DFT results

Within GGA-PBE, BiRuO3 (R3c) (+1% biaxial strain in the (0001) plane) is found to have a lattice constant a of 5.853 Å, a lattice constant c of 12.57 Å, a density of 9.561 g/cm³, a mean distance to the nearest neighbour of 2.139 Å, a shortest distance from O to its first shell of neighbours of 2.074 Å and a longest distance from O to its first shell of neighbours of 2.090 Å.

Within r2SCAN meta-GGA, TaVNbCN2 (#38) is found to have a lattice constant a of 5.649 Å, a lattice constant b of 9.026 Å, a lattice constant c of 5.117 Å, a density of 9.288 g/cm³, a mean distance to the nearest neighbour of 2.069 Å and a shortest distance from Ta to its first shell of neighbours of 2.156 Å.

ThCoGa4 (#63) was studied in r2SCAN meta-GGA, where its lattice constant a equals 4.139 Å, its lattice constant b equals 15.61 Å, its lattice constant c equals 6.556 Å, its density equals 8.938 g/cm³ and its mean distance to the nearest neighbour equals 2.554 Å.

Within GGA-PBEsol, Cr2AlAs (#4) (-3% biaxial strain in the (100) plane) is found to have a lattice constant a of 4.758 Å, a lattice constant b of 4.573 Å, a lattice constant c of 4.608 Å, a density of 6.824 g/cm³, a mean distance to the nearest neighbour of 2.339 Å and a shortest distance from Al to its first shell of neighbours of 2.418 Å.

Within GGA-PBEsol, Pd3Ni3GeSi2 (#6) is found to have a lattice constant a of 6.205 Å, a lattice constant b of 3.388 Å, a lattice constant c of 6.233 Å, a density of 9.046 g/cm³, a mean distance to the nearest neighbour of 2.345 Å and a β of the conventional cell of 119.0 °.

HgS (#186) (started as P63mc (form 1)) was studied in r2SCAN meta-GGA, where its lattice constant a equals 4.200 Å, its lattice constant c equals 13.71 Å, its density equals 7.377 g/cm³, its mean distance to the nearest neighbour equals 2.570 Å and its shortest distance from Hg to another atom equals 2.570 Å. As measured, HgS (phase not stated) has a density of 7.73 g/cm³.

InGaSSe (R3m) was studied in PBE+D3(BJ), where its lattice constant a equals 3.802 Å, its lattice constant c equals 24.18 Å, its density equals 4.863 g/cm³ and its mean distance to the nearest neighbour equals 2.510 Å.

Within rVV10, MnCl2 (C2/m) (-2.4% biaxial strain in the (001) plane) is found to have a lattice constant a of 6.229 Å, a lattice constant b of 3.605 Å, a lattice constant c of 6.244 Å, a density of 3.162 g/cm³, a mean distance to the nearest neighbour of 2.529 Å and a shortest distance from Cl to its first shell of neighbours of 2.529 Å. In experiments on unstrained MnCl2 (scacchite, R-3m), the density is 2.977 g/cm³ (298 K, specific gravity).

MnSeTe (P21/c) was studied in GGA-PBEsol, where its lattice constant a equals 6.112 Å, its lattice constant b equals 6.163 Å, its lattice constant c equals 6.236 Å, its density equals 7.415 g/cm³, its mean distance to the nearest neighbour equals 2.469 Å and its β of the conventional cell equals 94.25 °.

AlB3N2P2 (#156) was studied in r²SCAN+D3(BJ), where its lattice constant a equals 2.604 Å, its lattice constant c equals 14.77 Å, its density equals 2.861 g/cm³, its mean distance to the nearest neighbour equals 1.841 Å, its shortest distance from P to its first shell of neighbours equals 2.027 Å and its longest distance from P to its first shell of neighbours equals 2.056 Å.

Within PBE+U, KCoCrF6 (C2/c) is found to have a lattice constant a of 10.35 Å, a lattice constant b of 10.55 Å, a lattice constant c of 7.262 Å and a β of the conventional cell of 134.2 °.

Within GGA-PBEsol, In4ScAlAs5N (#156) is found to have a lattice constant a of 4.118 Å, a lattice constant c of 20.33 Å, a density of 5.116 g/cm³ and a mean distance to the nearest neighbour of 2.441 Å.

Ni3Pd (#225) was studied in GGA-PBE, where its lattice constant a equals 5.804 Å, its density equals 9.599 g/cm³, its mean distance to the nearest neighbour equals 2.513 Å, its shortest distance from Pd to its first shell of neighbours equals 2.513 Å and its longest distance from Pd to its first shell of neighbours equals 2.513 Å.

Within rev-vdW-DF2, VNbSe4 (P-6m2) is found to have a lattice constant a of 3.400 Å, a lattice constant c of 12.30 Å, a density of 6.197 g/cm³ and a mean distance to the nearest neighbour of 2.553 Å.

Within GGA-PBE, RuCoPtSi6 (#44) is found to have a lattice constant a of 3.856 Å, a lattice constant b of 6.185 Å, a lattice constant c of 10.95 Å, a density of 6.658 g/cm³, a mean distance to the nearest neighbour of 2.344 Å and a shortest distance from Co to its first shell of neighbours of 2.306 Å.

SiCN2H5BrCl2 (#25) (at 1.5 GPa) was studied in rev-vdW-DF2, where its lattice constant a equals 5.345 Å, its lattice constant b equals 5.664 Å, its lattice constant c equals 5.568 Å, its density equals 2.206 g/cm³, its mean distance to the nearest neighbour equals 1.501 Å and its shortest distance from C to its first shell of neighbours equals 1.091 Å.

An ultrathin sheet of C was studied in GGA-PBE, where its lattice constant a equals 2.467 Å, its mean distance to the nearest neighbour equals 1.424 Å, its height between the outermost atoms equals 0.000 Å, its shortest distance from C to its first shell of neighbours equals 1.424 Å and its longest distance from C to its first shell of neighbours equals 1.424 Å.

NbW3 (#65) (-3% biaxial strain in the (001) plane) was studied in GGA-PBEsol, where its lattice constant a equals 3.079 Å, its lattice constant b equals 4.354 Å, its lattice constant c equals 9.254 Å, its density equals 17.25 g/cm³, its mean distance to the nearest neighbour equals 2.666 Å and its shortest distance from Nb to its first shell of neighbours equals 2.666 Å.

NiAg2Al3 (#123) (+0.75% biaxial strain in the (001) plane) was studied in GGA-PBE, where its lattice constant a equals 2.976 Å, its lattice constant c equals 10.23 Å, its density equals 6.514 g/cm³, its mean distance to the nearest neighbour equals 2.661 Å, its shortest distance from Al to its first shell of neighbours equals 2.511 Å and its longest distance from Al to its first shell of neighbours equals 2.976 Å.

Ag3SI (R32) was studied in GGA-PBE, where its lattice constant a equals 7.130 Å, its lattice constant c equals 8.444 Å, its density equals 6.467 g/cm³, its mean distance to the nearest neighbour equals 2.645 Å and its shortest distance from Ag to another atom equals 2.564 Å. Measurements on Ag3SI (β, Pm-3m) find a density of 6.86 g/cm³ (single crystal, measured density).

CaPbTi2O6 (#99) was studied in GGA-PBEsol, where its lattice constant a equals 3.851 Å, its lattice constant c equals 8.112 Å, its density equals 6.058 g/cm³, its mean distance to the nearest neighbour equals 1.994 Å, its shortest distance from Pb to its first shell of neighbours equals 2.556 Å and its longest distance from Pb to its first shell of neighbours equals 2.749 Å.

Si3Ge5 (#25) was studied in r2SCAN meta-GGA, where its lattice constant a equals 3.947 Å, its lattice constant b equals 7.892 Å, its lattice constant c equals 5.566 Å, its density equals 4.285 g/cm³, its mean distance to the nearest neighbour equals 2.395 Å and its shortest distance from Ge to its first shell of neighbours equals 2.405 Å.

Within r2SCAN meta-GGA, Hf3TiN4 (#221) is found to have a lattice constant a of 4.460 Å, a density of 11.97 g/cm³, a mean distance to the nearest neighbour of 2.230 Å, a shortest distance from Hf to its first shell of neighbours of 2.230 Å and a longest distance from Hf to its first shell of neighbours of 2.230 Å.

Within GGA-PBEsol, PVO3 (#99) (at 5 GPa) is found to have a lattice constant a of 3.730 Å, a lattice constant c of 3.985 Å, a density of 3.891 g/cm³ and a mean distance to the nearest neighbour of 1.838 Å.